{"formula": "Ca₂Cr(PO₄)₂·2H₂O", "sg": "P-1", "xc": "r2SCAN+SOC", "orbital moment μ_L of Cr for spins parallel to [−0.06 −0.59 1] [μB]": -0.011}
{"formula": "C15 PuRh₂", "xc": "r2SCAN", "interband part of Im ε(ω) at a photon energy of 3 eV": 18, "interband part of Im ε(ω) at a photon energy of 5 eV": 9.1}
{"formula": "Rb₃Pa₂S₅Br₂", "sg": "I4/mmm", "xc": "r2SCAN+rVV10", "magnitude of m_s(Pa) with SOC [μB]": 0.39}
{"formula": "RbAu(SO₄)₂", "sg": "P-1", "case": "300 K", "xc": "r2SCAN", "a-axis phonon thermal conductivity κ_ph [W/(m·K)]": 2.5}
{"formula": "TaNiP2", "sg": "Pnma", "case": "holes", "xc": "r2SCAN+SOC", "remark": "The undoped crystal's own electrons and holes change the coefficient by 10 μV/K or more up to 10²¹ per cm³ at 300 K, up to 10²¹ at 600 K and up to 10²¹ at 900 K, and the second set's often at heavier doping and lower temperature too. Those values hang on the overlap, and on giving electrons and holes the same relaxation time. r2SCAN can close a real gap", "thermopower at 600 K for a doping level of 1e+18 cm⁻³ [uV/K]": 8, "thermopower at 600 K for a doping level of 1e+19 cm⁻³ [uV/K]": 8, "thermopower at 600 K for a doping level of 1e+20 cm⁻³ [uV/K]": 8, "thermopower at 600 K for a doping level of 1e+21 cm⁻³ [uV/K]": 7}
{"formula": "Ca₄SiN₄", "sg": "P2₁/c", "case": "silicon monovacancy (VSi)", "xc": "r2SCAN with HSE06 band edges", "(+/0) thermodynamic transition level above the valence band edge [eV]": 1.46, "(+/0) thermodynamic transition level below the conduction band edge [eV]": 1.00, "(0/-) thermodynamic transition level above the valence band edge [eV]": 1.60, "(0/-) thermodynamic transition level below the conduction band edge [eV]": 0.86}
{"formula": "YNb₆Cl₁₈", "sg": "R-3", "xc": "HSE06", "theoretical lowest direct bandgap [eV]": 0.73}
{"formula": "MgPd3Au3", "sg": "P63/m", "case": "197Au Mössbauer spectrum", "xc": "r2SCAN", "quadrupolar splitting for Au [mm/s]": 0.77, "electric field gradient V_zz at Au [×10²¹ V/m²]": 7.23, "(V_xx − V_yy)/V_zz at the Au site": 0.01}
{"formula": "C₄H₈Cl₃MnN", "sg": "Cmc2₁", "xc": "r2SCAN+SOC", "Mn orbital magnetic moment (spin quantization axis along b) [μB]": 0.005, "orbital moment of Mn for a-axis magnetisation [μB]": 0.005}
{"formula": "V₂Pd₄Au₃", "sg": "C2/m", "xc": "r2SCAN", "energy above the convex hull [meV atom⁻¹]": 41}
{"formula": "MnRh5Ga4", "sg": "P4/mmm", "xc": "r2SCAN+SOC", "manganese orbital moment m_orb for S ∥ c [μB]": 0.018, "orbital moment of Mn for a-axis magnetisation [μB]": 0.018}
{"formula": "IrPd4Pt4", "sg": "I4/mmm", "xc": "r2SCAN", "electric field gradient V_zz at Ir [×10²¹ V/m²]": -0.93, "(V_xx − V_yy)/V_zz at the Ir site": 0.00, "magnitude of C_Q(Ir) [MHz]": 18.3, "frequency of the uppermost Ir NQR line [MHz]": 9.15, "(V_xx − V_yy)/V_zz at the Pd site": 0.50}
{"formula": "Y3AuGa3", "sg": "C2/m", "case": "197Au Mössbauer spectrum", "xc": "r2SCAN", "quadrupolar splitting for Au [mm/s]": 2.34, "electric field gradient V_zz at Au [×10²¹ V/m²]": 21.9, "(V_xx − V_yy)/V_zz at the Au site": 0.20}
{"formula": "MnSnVF₆", "sg": "P-31c", "xc": "r2SCAN+SOC", "manganese orbital moment m_orb for S ∥ c [μB]": 0.002, "Mn orbital moment for magnetization along [1 −1 0] [μB]": 0.002}
{"formula": "CuRhF₆", "sg": "R-3", "case": "300 K", "xc": "r2SCAN", "cubic anharmonicity of the forces at classical thermal amplitudes as a percentage of the harmonic term": 18, "% of heat-carrying phonon scattering from 4ph processes": 6, "percentage of lattice thermal conductivity from wave-like tunnelling": 3}
{"formula": "CrNi₉In₂", "sg": "P4/mmm", "xc": "r2SCAN+SOC", "chromium orbital moment m_orb for S ∥ c [μB]": 0.009, "Cr orbital moment for magnetization along [110] [μB]": 0.001}
{"formula": "K₂MgRuH₆", "sg": "P-3m1", "case": "300 K", "xc": "r2SCAN", "heat-capacity-weighted phonon–phonon linewidth in per cent of frequency": 2.0}
{"formula": "Sc₄RhPt₂Zn", "sg": "R-3m", "xc": "r2SCAN", "electric field gradient V_zz at Pt [×10²¹ V/m²]": -0.38, "(V_xx − V_yy)/V_zz at the Pt site": 0.00}
{"formula": "CsEuI₂Cl", "sg": "P4/mbm", "xc": "r2SCAN+U", "paramagnetic Curie temperature θ_p [K]": -12}
{"formula": "TiRhIrIn", "sg": "I-4m2", "xc": "r2SCAN", "electric field gradient V_zz at Rh [×10²¹ V/m²]": 1.90}
{"formula": "BaLaAuSi3", "sg": "Fmmm", "case": "197Au Mössbauer spectrum", "xc": "r2SCAN", "quadrupolar splitting for Au [mm/s]": 4.22, "electric field gradient V_zz at Au [×10²¹ V/m²]": 39.7, "(V_xx − V_yy)/V_zz at the Au site": 0.15}
{"formula": "La₃IrAl₃Si₂", "sg": "P-62m", "xc": "r2SCAN", "magnitude of C_Q(Ir) [MHz]": 18.0, "frequency of the uppermost Ir NQR line [MHz]": 9.02}
{"formula": "SrLaIrO₆", "sg": "P-31c", "xc": "HSE06", "theoretical lowest direct bandgap [eV]": 0.88}
{"formula": "amorphous Al2O3", "case": "Cr on Al's site, mean over sites", "xc": "HSE06", "remark": "this method failed its lab check; a learned potential made the glass; only 1 of 6 sites gave a value", "effective Hubbard correlation energy U of the defect in the +2 charge state [eV]": 1.06}